Computed values

- 1T-PtSe₂(0001) slab: the study of adsorption in BEEF-vdW (on RPBE's structures) σ_BEEF-vdW(ΔE_ads(O)) 0.06 eV, σ(E_ads) of OOH from the BEEF-vdW ensemble 0.31 eV, standard deviation of E_ads(O) − E_ads(OOH) over the BEEF-vdW ensemble 0.26 eV
- AgTaP₂O₆(P₂O₇) (space group P2₁2₁2₁): HSE06 calculated minimum direct energy gap 3.69 eV, calculated energy gap including spin-orbit interaction 3.53 eV
- trirutile LiFe₂F₆ (space group P4₂nm): r2SCAN+U maximum local magnetic moment 4.08 μ_B, magnetisation μ_0M 0.00 T, FM stabilisation energy against the most favourable competing order -36 meV per magnetic atom
- nickel phosphide NiP (space group Pbca), (010) surface plane: the study of adsorption in HSE06+D4 (starting from r2SCAN's structures) COOH adsorption energy (HSE06+D4) -1.14 eV
- tantalum copper nitride Ta₃Cu₂N (space group P4₁32): r2SCAN atomic volume 13.5 Å^3/atom
- neodymium hafnium fluoride NdHf₂F₁₁ (space group Ibam), (010) surface plane: r2SCAN adsorption energy of CO calculated with this run's functional -0.317 eV, adsorbate bond length d(CO) 1.121 Å
- cobalt nickel germanide CoNi₇Ge₈ (space group P-1): r2SCAN calculated band gap 0.00 eV
- Mg₂GeSiN₄ (space group Pmn2₁), Be in an interstitial position: the study of a defect (r2SCAN, against HSE06's band edges) E_form (mid-gap Fermi level, growth conditions favoring the defect) 2.88 eV, ΔE_f of the interstitial (E_F at mid-gap, μ of the pure element) 1.32 eV